Calculated properties

InGaZnO$_{4}$ (IGZO) (space group #10), Sb substituting for Ga (SbGa), Ga and Zn ordered in rows, charge +1, spin 1/2, about Cs symmetry, nucleus: Zn with 4 O at 1.95 to 2.03 Å, 3.25 Å from the atom with the most spin, mean of 2 alike / r2SCAN on HSE06 geometries (remark: this charge is never the stable one; the isotropic part lacks core polarization) / ⁶⁷Zn Fermi contact parameter a: 6.65 MHz / ⁶⁷Zn dipolar hyperfine coupling T (A∥ = a$_{iso}$ + 2T): 0.17 MHz
In-Ga-Zn oxide (amorphous, 1:1:2 metal atomic ratio), Zn atom (bonded to 5 O at 1.98 to 2.29 Å), sample 1, generated by quenching, no defect introduced / DFT-r2SCAN (remark: such values missed their lab check; a learned potential made the glass; the sign means little, as η is near 1) / C_Q (e²qQ/h) of ⁶⁷Zn: -18.2 MHz / η (EFG): 0.98
ZrO$_{2}$ + 12.5 at.% Ce (cation basis), orthorhombic Pbca, antipolar, fully relaxed, single Zr$_{28}$Ce$_{4}$O$_{64}$ SQS / DFT-PBEsol / minimum pseudocubic lattice parameter: 5.080 Å / intermediate pseudocubic lattice constant: 5.124 Å / max(a$_{pc}$, b$_{pc}$, c$_{pc}$): 5.280 Å
a Si vacancy near the interface of pseudomorphic Si0.75Ge0.25 on Si(001), 3.4 Å into the Si0.75Ge0.25 from interface 1, at a site bonded to 4 Si / TASK (remark: one site in one model; one charge is only metastable; a nearby site is lower; a lower state of another sort isn't counted; the same calculation in HSE06 missed its lab check) / Fermi level position above the Si$_{0.75}$Ge$_{0.25}$ VBM where the stable charge state changes between +1 and 0: -0.32 eV / Fermi level position above the Si$_{0.75}$Ge$_{0.25}$ VBM where the stable charge state changes between -1 and -2: -0.09 eV
the reaction SiH3SiH2SiH2* → SiH3SiH2* + SiH2* on Si-terminated NiSi2(111) / RPBE//rev-vdW-DF2 / activation energy from the adsorbed reactant: 0.66 eV
SiHF$_{3}$* dissociation to SiF$_{3}$* + H* at the (321) surface of molybdenum / optB88-vdW//rev-vdW-DF2 (remark: not checked against measurements) / Δ$_{r}$E for separately adsorbed species: -1.69 eV
gas-phase reaction SEt2 → SHEt + C2H4 / ωB97M(2)//PBE0-D3(BJ) (remark: not checked against measurements) / Δ‡H at 298 K (one step): 286.6 kJ/mol
amorphous indium-gallium oxide (1:1 In:Ga), O atom (neighbours Ga at 1.87 Å (which has 5 O), Ga at 1.89 Å (5 O), In at 2.07 Å (5 O); 3.64 Å from the defect) at an O vacancy (charge +2; the missing O was bonded to 3 In; nearest metals In at 1.9 Å, In at 2.3 Å, In at 2.4 Å, In at 3.1 Å and Ga at 3.2 Å) / HSE06 on r2SCAN geometries (remark: such values missed their lab check; a learned potential made the glass) / oxygen-17 quadrupolar coupling C_Q: 4.41 MHz / η (EFG): 0.34
Si-O bond breaking by H$_{3}$PO$_{4}$(aq) in SiO$_{2}$ modeled as a Si(OSiH$_{3}$)F$_{2}$-OSiH$_{3}$ cluster, 3 additional explicit water molecules, 1 M etchant, associative mechanism / PBE0-D3(BJ)/SMD//B3LYP-D4 (remark: this method missed its lab check; in ωB97M-V/SMD it lies below a neighboring minimum, so is no barrier from that side) / ΔG$_{TS1}$ relative to the sum of the isolated reactants (Si–O bond making, T = 25 °C): 29.1 kJ/mol / relative Gibbs energy of TS2 (2 H transfers, 25 °C, separated reactants = 0): 50.4 kJ/mol
tetragonal (P42/nmc) Hf0.5Zr0.5O2 with Al on 3.12% of the cation sites, Sc on 3.12% of the cation sites and compensating vacancies on 1.56% of the O sites, stress-free, one quasi-random Hf15Zr15AlScO63 cell / r2SCAN+rVV10 (remark: not checked against measurements; the tetragonal cell is distorted, and is tetragonal only on average) / bulk modulus (Voigt–Reuss–Hill average): 188 GPa / Hill shear modulus, G$_{H}$: 59 GPa
B-doped wurtzite AlN with B on 16.7% of cation sites, (0001)-oriented film at 0% biaxial strain, single Al$_{40}$B$_{8}$N$_{48}$ special quasirandom structure, lowest unconstrained polarization-switching path found for 48 formula units / r2SCAN+rVV10 (remark: not checked against measurements) / ΔE$_{sw}$ (switching barrier): 81.6 meV per formula unit
amorphous Si$_{30}$B$_{8}$O$_{72}$ (borosilicate glass, 4 B : 15 Si), reaction Si-O + HF → Si-F + H-O of one molecule with one Si-O bond, in the product state after cleavage of one typical Si–O bond (length 1.61 Å, Si–O–Si angle 148°, Si center bound to 4 O, departing O to 2 Si) / r2SCAN+rVV10 (remark: the glass is a bond-switching model) / r(Si_attacked–O_leaving): 2.83 Å / Si–F_mol distance at the attacked Si: 1.58 Å / internuclear distance r from the transferred H to the F of the attacking molecule: 3.19 Å / O(leaving)–H(transferred) distance: 0.97 Å
InP (space group F-43m), Y on In's site at the antiphase boundary on (110), after sliding sideways from the ideal structure, charge 0 / HSE06 on r2SCAN geometries (remark: not checked against measurements; the reference site may not be converged) / segregation energy at the site closest to the fault plane (negative = bound): 0.875 eV / E$_{seg}$ at the most stable site near the fault, negative for binding: -0.122 eV
gas-phase dissociative electron attachment e⁻ + IrCp(CO)(N2) → Ir(CO)(N2) + Cp⁻ / ωB97M-V//ωB97X-D3(BJ) (remark: not checked against measurements) / reaction threshold energy from thermochemistry at 0 K: 1.60 eV
SiH$_{3}$SiH$_{2}$ adsorbed on the (010) surface of NiSi with mixed Ni/Si termination (lattice parameters b < a < c) / optB88-vdW//rev-vdW-DF2 (remark: the same calculation in rev-vdW-DF2 missed its lab check; an adsorbate has partly split) / formation energy (reference species: SiH$_{4}$(g), H$_{2}$(g)): -1.08 eV
an extra Ba atom in organosilicate glass (SiCOH) with CH2 as a quarter of its bridges, charge +2, mean over cells / HSE06 on r2SCAN geometries (remark: not checked against measurements; the glass is a bond-switching model) / E$_{m}$ for migration 10 Å away from the lowest-energy site: 1.55 eV
gas-phase reaction Rh(C5Me5)(CO)2 + NH3 → Rh(NH2)(CO)2 + C5Me5H / PBE0-D3(BJ) / imaginary frequency of the transition state (absolute value): 367 cm^-1 / length of the N-H bond being cleaved at the first-order saddle point: 1.536 Å / length of the Rh-C bond being cleaved at the first-order saddle point: 3.269 Å / length of the incipient C-H bond at the first-order saddle point: 1.215 Å / length of the incipient Rh-N bond at the first-order saddle point: 2.057 Å
bilayer of a-SiO$_{2}$ on top of a-InGaZnO$_{4}$, O atom (bonded to 1 H at 0.99 Å, 1 Ga at 1.89 Å, 1 In at 2.15 Å and 1 Zn at 2.27 Å; bonded to the added H; 1.4 Å into the amorphous InGaZnO4 from the interface) at an O vacancy with added 2 H (charge +2; 1.0 Å into the amorphous SiO2 from the interface) in a stack / HSE06 ΔSCF (remark: atoms' shifts narrowly missed their lab check; one small model of the interface; includes a wider rearrangement of the stack) / O 1s chemical shift from the average binding energy in the bulk-like region of the amorphous InGaZnO$_{4}$ in the absence of the defect: 1.84 eV
an isolated pair of neutral Sr and W atoms, lowest electronic state found, positive if the W end is positive / scalar-relativistic r2SCAN / dipole moment at R = 2.4 Å: -4.57 D / dipole moment at R = 2.6 Å: -1.68 D / dipole moment at R = 2.8 Å: -1.86 D
amorphous indium-zinc oxide (1:1 In:Zn), In atom (bonded to 6 O; 3.56 Å from the defect) at interstitial H (charge +1; as a hydroxyl; nearest metals Zn at 2.5 Å, In at 2.6 Å, In at 2.6 Å, Zn at 2.6 Å and Zn at 2.9 Å) / HSE06 on r2SCAN geometries (remark: such values missed their lab check, which had only other elements; a learned potential made the glass; includes a lasting rearrangement of the glass; the sign means little, as η is near 1) / C_Q(¹¹⁵In): -186 MHz
clean Si(111)-(2×2) with adatoms, reaction SnH4(g) → SnH3* + H* (dissociative adsorption; SnH3 goes to the Si adatom and H to the Si rest atom) at an adatom and the nearest rest atom (bare Si and bare Si), 1.54 nm² surface cell / HSE06-D3(BJ)//r2SCAN+rVV10 (remark: not checked against measurements) / ΔE$_{ads}$ before reaction (negative if bound): -0.43 eV / reaction energy relative to the separated reactants, product at the best site found: -2.50 eV
In-Ga-Zn oxide (amorphous, 2:1:2 metal atomic ratio), H atom (neighbours Zn at 1.69 Å (which has 4 O), In at 2.04 Å (4 O); nearest O at 2.35 and 2.56 Å) at interstitial H (charge 0; as H on metal; nearest metals Zn at 1.7 Å, In at 2.0 Å, Zn at 3.1 Å, In at 3.2 Å and Ga at 3.3 Å) / LAK on r2SCAN geometries (remark: a learned potential made the glass; the structure isn't a minimum in HSE06; this form is never the stable one in HSE06) / s contribution to the local spin moment in the PAW sphere: 0.136 electrons
the gas-phase dissociation SiBr2I⁺ → SiBrI + Br⁺ / ωB97M-V//ωB97X-D3(BJ) (remark: not checked against measurements) / 0 K dissociation energy: 6.36 eV
gas-phase reaction Si(NMe2)3(OCH2CF3) → Si(NMe2)3 + OCH2CF3 / a collision-limit estimate on PBE0-D3(BJ) (remark: not checked against measurements) / log10 of the upper-bound first-order rate constant (s⁻¹) in the high-pressure limit at 200 °C: -32.5 / log10 of the upper-bound first-order rate constant (s⁻¹) in the high-pressure limit at 300 °C: -23.1 / log10 of the upper-bound first-order rate constant (s⁻¹) in the high-pressure limit at 400 °C: -16.5
Si$_{0.5}$Ge$_{0.5}$(100)-(2×1), one H per dimer atom, with 0.8 HCl nm⁻² adsorbed, reaction HCl(g) → HCl(surface, split or whole), 1.23 nm² surface cell / RPBE//r2SCAN+rVV10 (remark: r2SCAN+rVV10 missed its lab check on metals; a rebuilt layer, which a real surface needn't reach; one random arrangement of the alloy) / mean reaction energy between zero coverage and this coverage: -0.49 eV
OsAl (space group Pm-3m), Cl on Al's site / r2SCAN + defect scattering theory (remark: not checked against measurements; spin-orbit coupling would change it) / Δρ$_{0}$/c in the dilute limit: 2.65 μΩ cm per at.%
electron-induced dipolar dissociation of gaseous SiClBrI$_{2}$ into Br⁻ and SiClI$_{2}$⁺ / B2GP-PLYP-D3(BJ)//ωB97X-D3(BJ) (remark: not checked against measurements) / reaction threshold energy from thermochemistry at 0 K: 7.75 eV
ZnO:Mg (33.3 cat%), layered hexagonal structure with the layers fixed flat, in-plane lattice fixed to that of wurtzite (0001) at +1% biaxial strain, one Zn$_{32}$Mg$_{16}$O$_{48}$ special quasirandom structure / DFT-PBEsol (remark: not checked against measurements) / total energy relative to the wurtzite-structure film: 148.7 meV per formula unit
single interstitial Al atom in a-InGaZnO$_{4}$, net charge +3, mean of per-cell minimum-energy sites / DFT-r2SCAN (remark: this method missed its lab check; a learned potential made the glass) / shortest Al–X distance (X = any atom): 1.76 Å
gaseous W(CO)4(PF3)⁻, doublet, anion of: tetracarbonyl(trifluorophosphine)tungsten / ωB97X-D3(BJ) / ZPVE: 1.158 eV
a shorted capacitor of polar (Pca21) Hf0.5Zr0.5O2 (001) between W(110) electrodes, 8 cation planes thick, ordered alloy, bcc W strained to fit the film, abrupt single-domain model, polarization counted from cubic fluorite, with 1/6 O removed for each outermost cation at its top interface, polarized toward the top interface, at the interface that the polarization points toward / r2SCAN+rVV10 (remark: not checked against measurements) / areal density of O(film)–W(electrode) contacts: 7.6 per nm² / shortest O(film)–W(electrode) distance: 2.03 Å / mean contact distance between the film's oxygen and the electrode's tungsten atoms: 2.11 Å / areal density of Zr(film)–W(electrode) contacts: 15.1 per nm² / shortest Zr(film)–W(electrode) distance: 2.79 Å / mean contact distance between the film's zirconium and the electrode's tungsten atoms: 3.23 Å
Hf(NMe2)4 adsorbed on β-Si3N4(0001) with 6.0 OH and 6.0 NH per nm², coverage 0.67 per nm², intact / ωB97M-V//r2SCAN+rVV10 (remark: not checked against measurements; the surface is metastable, as it has a lower form; at best metastable, as a reacted form is lower in r2SCAN+rVV10) / binding energy to the surface (negative if bound): -1.05 eV